Calculated properties

When BeCdPb2P4 (I-4) is calculated with r2SCAN meta-GGA, the density is 5.753 g/cm³, the mean distance to the nearest neighbour is 2.353 Å, the lattice constant a is 5.723 Å, the lattice constant c is 11.63 Å and the mean distance from the Pb site to its 4 nearest neighbours is 2.628 Å.
When In2S3 (C2/m) is calculated with r2SCAN meta-GGA, the density is 4.662 g/cm³, the mean distance to the nearest neighbour is 2.579 Å, the lattice constant a is 6.571 Å, the lattice constant b is 11.39 Å, the lattice constant c is 6.594 Å and the β of the conventional cell is 109.8 °. As measured, In2S3 (I41/amd) has a density of 4.63 g/cm³.
We ran DFT (PBEsol) on Ti4BO (P2/m, monoclinic) and found that its density is 4.729 g/cm³, its mean distance to the nearest neighbour is 2.114 Å, its lattice constant a is 4.817 Å, its lattice constant b is 2.999 Å, its lattice constant c is 5.314 Å and its β of the conventional cell is 93.22 °.
We ran r2SCAN meta-GGA on Li2ZnSnS2Se2 (C2) and found that its density is 3.835 g/cm³, its mean distance to the nearest neighbour is 2.407 Å, its lattice constant a is 13.01 Å, its lattice constant b is 5.566 Å, its lattice constant c is 5.553 Å and its β of the conventional cell is 115.2 °.
We ran r2SCAN meta-GGA on Cr6AlGaN2 (Fm-3m) and found that its density is 6.632 g/cm³, its mean distance to the nearest neighbour is 2.055 Å, its lattice constant a is 7.591 Å and its mean distance from the Cr site to its 2 nearest neighbours is 1.898 Å.
When GdNiO3 (R-3c, rhombohedral) is calculated with DFT (PBEsol), the density is 8.460 g/cm³, the mean distance to the nearest neighbour is 1.984 Å, the lattice constant a is 5.379 Å, the lattice constant c is 12.41 Å and the mean distance from the Gd site to its 9 nearest neighbours is 2.504 Å.
We ran HSE06 hybrid DFT on MoW3O12 (Cm) and found that its density is 6.269 g/cm³, its mean distance to the nearest neighbour is 1.762 Å, its lattice constant a is 10.65 Å, its lattice constant b is 10.67 Å, its lattice constant c is 3.913 Å and its β of the conventional cell is 90.04 °.
We ran r2SCAN meta-GGA on Cs2TiBr4Cl2 (I4/mmm, tetragonal) and found that its density is 3.834 g/cm³, its mean distance to the nearest neighbour is 2.747 Å, its lattice constant a is 7.541 Å, its lattice constant c is 10.73 Å and its mean distance from the Cs site to its 12 nearest neighbours is 3.785 Å.